amorphous In-Zn mixed oxide with a molar In-to-Zn ratio of 1:1, In atom (bonded to 5 O and 1 H; to 6 O without the defect; 1.98 Å from the defect) at an O vacancy holding one H (charge +1; as H on metal; the missing O was bonded to 4 In; nearest metals In at 2.1 Å, In at 2.1 Å, In at 2.4 Å, In at 2.5 Å and In at 3.6 Å); LAK on r2SCAN geometries (remark: such values missed their lab check, which had only other elements; a learned potential made the glass); quadrupole coupling C_Q of ¹¹⁵In: 85 MHz
perfect crystal of fcc Cu, strained in tension perpendicular to (310) at 0 K, lateral lattice vectors frozen, shear not allowed, minimal cell and hence no slip, tensile stress > 0; DFT-PBEsol; normal stress (at 33.75% strain): 24.9 GPa; normal stress (at 34.5% strain): 24.9 GPa; normal stress (at 36% strain): 24.9 GPa; normal stress (at 39% strain): 24.8 GPa; normal stress (at 42% strain): 24.5 GPa
Ge-I, Zn_i, N↑ − N↓ equivalent to 1 μB at q = +1 and 0 μB at q = 0; DD-r2SCAN (remark: such values missed their lab check); emission width at 0 K (electron capture at charge +1): 0.03 eV; emission width at 0 K (hole capture at charge 0): 0.04 eV
heavily doped Ge (Fd-3m) with Pb substituting for 1.56% of the host atoms (6.8×10²⁰ cm⁻³), neutral dopants in a periodic supercell, undoped r2SCAN lattice parameters, without SOC, CBM taken at L; LAK on r2SCAN geometries (remark: not checked against measurements); shift on doping of the lowest level into which the conduction band edge splits: -0.006 eV; spectral weight of the lowest level into which the conduction band edge splits: 89 %; shift on doping of the second-lowest level into which the conduction band edge splits: 0.074 eV; spectral weight of the second-lowest level into which the conduction band edge splits: 9 %
α-quartz SiO2(0001) with 9.7 geminal silanols per nm², etch step (*O)Si(OH)3 + HCOOH(g) → *OH + Si(OCHO)(OH)3(g) (HCOOH breaking the last Si-O back bond; once the site has reacted with 1 H2O), 1.44 nm² cell; r2SCAN+rVV10 (remark: not checked against measurements); adsorption energy before reaction (negative if bound): -0.76 eV; reaction energy (from the separated reactants to the separated products): 0.99 eV; reaction energy (from the separated reactants to the adsorbed products, before desorption): -0.23 eV; desorption energy of the gaseous product: 1.22 eV
CH4 on the (111) surface of rhodium precovered with 6.0 CH3 species per nm², in-plane cell area 1.01 nm²; RPBE//rev-vdW-DF2 (remark: the same calculation in rev-vdW-DF2 missed its lab check on clean surfaces; the search may have missed a lower arrangement of the layer); adsorption energy (negative if bound): 0.21 eV; change in adsorption energy from the clean surface (positive if weaker): 0.10 eV
bare RuAl(110), surface Ru atom (bonded to 6 Al and 4 Ru, and to F of the adsorbate; level with the adsorbate-free surface's top heavy atom; one of 2 alike) beside reacted SF6 (split into F3S (on Ru), 2 × F (on Al and Ru) and F (on Al)), coverage 1.00 per nm²; RPBE ΔSCF on r2SCAN+rVV10 geometries (remark: its lab check passed, but had no case like this; its calibration, in a metal, may not carry over; other products may be lower); core-level Ru 3d5/2 binding energy (from the Fermi level, calibrated to one measured line): 278.60 eV
an isolated pair of neutral Sr and Cs atoms, lowest electronic state found; scalar-relativistic r2SCAN; highest occupied orbital energy (0.8 Å apart): -2.76 eV; highest occupied orbital energy (0.9 Å apart): -2.69 eV; highest occupied orbital energy (1 Å apart): -2.71 eV; highest occupied orbital energy (1.1 Å apart): -2.86 eV; highest occupied orbital energy (1.2 Å apart): -2.63 eV; highest occupied orbital energy (1.3 Å apart): -2.85 eV
gaseous acnac, name: the neutral radical of the 4-methylamino-3-penten-2-onato ligand; ωB97X-D3(BJ); shortest C-H bond length: 1.094 Å; longest C-H bond length: 1.105 Å; shortest C-N bond length: 1.310 Å; longest C-N bond length: 1.447 Å; shortest C-C bond length: 1.430 Å; longest C-C bond length: 1.518 Å
c-Si (Fd-3m) containing 1.5×10²¹ Sn atoms per cm³ on lattice sites (3.12 at.%), neutral dopants on a regular lattice, r2SCAN cell of the dopant-free crystal, SOC off; TASK on r2SCAN geometries (remark: not checked against measurements); shift of the valence band edge on doping (aligned at the host's cores): 0.071 eV; spectral weight kept by the valence band edge: 96 %; share of the valence band edge on Sn: 7.9 %; shift of the conduction band edge on doping (aligned at the host's cores): 0.000 eV; spectral weight kept by the conduction band edge: 98 %; share of the conduction band edge on Sn: 4.7 %
GaInO4Zn (#10), F_i, Ga and Zn ordered in rows, charge +2, spin 3/2, about Cs symmetry, nucleus: O with 2 Ga at 1.84 to 2.09 Å and 1 Zn at 2.24 Å, 5.75 Å from the atom with the most spin, mean of 2 alike; DFT-HSE06; principal ¹⁷O hyperfine value (smallest in size): 14.3 MHz; principal ¹⁷O hyperfine value (middle in size): 14.6 MHz; principal ¹⁷O hyperfine value (largest in size): -78.1 MHz; core-polarization part of the isotropic ¹⁷O hyperfine coupling: 26.8 MHz
3C-CSi, Te_C, 1 × 10²⁰ cm⁻³ defects in the +1 charge state, 1 unpaired electron each, excluding scattering by free carriers; HSE06 (partly with r2SCAN force constants) + T-matrix and Boltzmann transport (remark: the same calculation in r2SCAN missed its lab check on dopants that give free carriers; the defect's scattering is probably a little low; leaves out scattering by the defect's spin or reorientation); mean phonon-defect scattering rate from the force-constant change alone (2 THz): 0.082 ns⁻¹; mean phonon-defect scattering rate from the force-constant change alone (3 THz): 0.49 ns⁻¹; mean phonon-defect scattering rate from the force-constant change alone (4 THz): 2.0 ns⁻¹; mean phonon-defect scattering rate from the force-constant change alone (6 THz): 24 ns⁻¹; mean phonon-defect scattering rate from the force-constant change alone (8 THz): 180 ns⁻¹; mean phonon-defect scattering rate from the force-constant change alone (12 THz): 94 ns⁻¹
B3CoV (#63), DFT-r2SCAN optimised structure, c_0 < a_0 < b_0; r2SCAN + Boltzmann transport with a constant relaxation time (remark: this method missed its lab check on Hall coefficients for a constant mean free path; the mean Hall coefficient's sign depends on the scattering that is assumed; so anisotropic that a polycrystal's value can lie far from the mean); ordinary weak-field Hall coefficient at 295 K (negative if electron-like) (field along a): -0.920 ×10⁻¹⁰ m³/C; ordinary weak-field Hall coefficient at 295 K (negative if electron-like) (field along b): -1.08 ×10⁻¹⁰ m³/C; ordinary weak-field Hall coefficient at 295 K (negative if electron-like) (field along c): 3.14 ×10⁻¹⁰ m³/C; ordinary weak-field Hall coefficient at 295 K (negative if electron-like) (averaged over directions): 0.379 ×10⁻¹⁰ m³/C
β-Si3N4 (P63/m), Pt on Si's site, charge +1, spin 1/2, about Cs symmetry, nucleus: Pt with 4 N at 1.84 to 2.00 Å, part of the defect and with the most spin; r2SCAN on HSE06 geometries (remark: transition-metal guests' couplings missed their lab check; much of the isotropic part may be the PAW potential's error; the orbital term is left out, and may be large; in a test radical the isotropic part was over 25% off the all-electron value); isotropic ¹⁹⁵Pt hyperfine coupling a: -616 MHz
gas-phase ion-pair formation e⁻ + SnCl3(StBu) → SnCl3⁻ + StBu⁺ (rearranged) + e⁻; PBE0-D3(BJ)//ωB97X-D3(BJ) (remark: not checked against measurements); thermochemical threshold energy at 0 K: 5.09 eV
gas-phase dissociative electron attachment e⁻ + GeCl3(OSiMe3) → GeCl3⁻ + OSiMe3; r2SCAN-D4//ωB97X-D3(BJ) (remark: not checked against measurements); thermochemical threshold energy at 0 K: 0.43 eV
an N vacancy near the interface of Si3N4 on the polar faces of GaN, 4.0 Å into the amorphous Si3N4 from interface 2, the N face, (000-1), of GaN against Si3N4, at a site bonded to 3 Si; DFT-HSE06 (remark: one site in one model; this method missed its lab check); isotropic Si-29 hyperfine coupling of the atom with the most spin (charge state 0): -567.5 MHz
the gas-phase reaction In(iBu)Cl2 → InHCl2 + Me2C=CH2; ωB97M-V//PBE0-D3(BJ) (remark: not checked against measurements); reaction enthalpy at 298 K: 100.9 kJ/mol; Gibbs energy of reaction at 298 K and 1 bar: 51 kJ/mol; Gibbs energy of reaction at 500 K and 1 bar: 14 kJ/mol; Gibbs energy of reaction at 700 K and 1 bar: -23 kJ/mol
uncovered (111) face of CoSi2 with a terminal silicon–cobalt–silicon trilayer, C atom (bonded to 3 H and C; one of 4 alike) of intact adsorbed Hf(NEtMe)4, surface concentration Γ = 0.91 nm⁻²; r2SCAN on r2SCAN+rVV10 geometries (remark: the hole is probably overscreened in this small cell); Bader charge of C (with the core hole, counting its charge): -1.10 e; adsorbate's gain of Bader electrons with the core hole (which overstates the charge transfer): 0.54
diamond cubic Si (Fd-3m), interstitial C, charge -1, spin 1/2, about Cs symmetry, nucleus: Si with 1 C at 1.76 Å and 2 Si at 2.28 Å, with the most spin; PBEsol on HSE06 geometries; net spin on the atom (in its Voronoi cell): 0.268 electrons
bixbyite-type In2O3(111) fluorinated to 10.1 F atoms/nm², surface O atom (bonded to 3 In; 1.4 Å below the surface's top heavy atom; one of 3 alike); PBEsol ΔSCF on r2SCAN+rVV10 geometries (remark: its lab check passed, but had no case like this; one of several forms of this termination); core-level O 1s binding energy (from the vacuum level, calibrated to one measured line): 536.27 eV; core-level O 1s binding-energy shift (relative to the substrate's own line): 0.03 eV
reaction of adsorbed Ti(CH3)Cl3 with adsorbed AlH3 to give adsorbed Ti(CH3)Cl2 and adsorbed AlH3Cl on Al-terminated γ-TiAl(110); harmonic transition-state theory on rev-vdW-DF2 (remark: this method missed its lab check on barriers; a bond is so stretched that an adsorbate may be little more than its pieces); log10 of the backward rate constant in s⁻¹ (300 °C, per site at unit coverages): 1.6
amorphous In-Zn oxide (In:Zn = 1:3), O atom (bonded to 2 In and 2 Zn; 2.34 Å from the defect) at interstitial H (charge -1; as H on metal; nearest metals Zn at 1.6 Å, Zn at 1.7 Å, In at 2.7 Å, Zn at 2.7 Å and In at 2.8 Å); LAK on r2SCAN geometries (remark: such values missed their lab check; a learned potential made the glass; usually not the lowest form at this charge); quadrupole coupling C_Q of ¹⁷O: 1.56 MHz
Pca2₁ HfO2 with 6.25% Pb on cation sites, compensated by vacancies on 3.12% of O sites, 0 GPa, one Hf30Pb2O62 quasirandom supercell, lowest of the unconstrained ferroelectric switching paths found, 32 formula units; HSE06 on r2SCAN+rVV10 geometries; theoretical band gap (at the transition state): 4.16 eV
wurtzite AlN with Mg on 12.5% of the cation sites and Ge on 12.5% of the cation sites, stress-free, one quasi-random Al36Mg6Ge6N48 cell, single domain; r2SCAN+rVV10 (remark: not checked against measurements); elastic constant C11: 370 GPa; elastic constant C12: 132 GPa; elastic constant C13: 102 GPa; elastic constant C33: 349 GPa; elastic constant C44: 110 GPa
a single Cu adatom on Co(0001) with Zr in a quarter of its top layer; RPBE (remark: the same calculation in r2SCAN+rVV10 missed its lab check on metal adatoms; the added element's arrangement is assumed); adsorption energy from the free atom (negative if bound): -2.989 eV
β-Ga2O3, Te_O, oxygen site having 3 gallium neighbours, mean distance 1.91 Å, excess of spin-up over spin-down worth 0 μB at charge +2 and 1 μB at charge +1; HISS (remark: a lower electronic state was found; one charge is never the lowest (negative U); the host also self-traps holes; such values missed their lab check); vertical emission energy if radiative (hole capture at charge +1): 0.85 eV; vertical photoionization energy (hole release from charge +2): 4.99 eV
bare rutile TiO2(110), ordered monolayer of the thiol C18H38S (R-SH → RS* + H*, R = octadecyl, H* on a surface anion); rev-vdW-DF2 (remark: this kind of calculation missed its lab check; sensitive to the slab's thickness; at one density or more, not every molecule is bonded to the surface; at one density or more, protons moved, so the layer isn't quite the equation's product); packing density with the lowest energy per molecule (out of 2.61, 3.49 and 5.23): 2.61 molecules/nm²
(111)-oriented TiN with O on every N site of the next growth layer and H attached to one of every three such O atoms, surface O atom (bonded to 3 Ti, and to Zr of the adsorbate; 0.1 Å above the adsorbate-free surface's top heavy atom) beside intact adsorbed ZrCl4, surface concentration Γ = 1.08 nm⁻²; PBEsol ΔSCF on r2SCAN+rVV10 geometries (remark: its lab check passed, but had no case like this; an idealized termination); core-level O 1s binding energy (from the Fermi level, calibrated to one measured line): 531.39 eV
polar orthorhombic (Pca21) Hf0.5Zr0.5O2 with uncompensated vacancies on 3.12% of the O sites, stress-free, one quasi-random Hf16Zr16O62 cell, uniform polarization reversal with the polar and spacer layers swapping roles; r2SCAN+rVV10; mean travel of the anions relative to the cations: 0.584 Å; effective charge of an anion over its travel: -2.02 e
VSi2 (P6222), slip by 1/3[2-1-10] on (01-10), between atomic planes 0.64 Å apart; LDA on r2SCAN geometries (remark: not checked against measurements); unstable stacking fault energy (relaxed only along the normal): 3097 mJ/m²
the gas-phase reaction SnCl2(py) → SnCl2 + pyridine, py: pyridine; a collision-limit estimate on ωB97M(2)//PBE0-D3(BJ) (remark: not checked against measurements); log10 of an upper bound on the high-pressure rate constant in s⁻¹ (200 °C): 7.1; log10 of an upper bound on the high-pressure rate constant in s⁻¹ (300 °C): 9.1; log10 of an upper bound on the high-pressure rate constant in s⁻¹ (400 °C): 10.4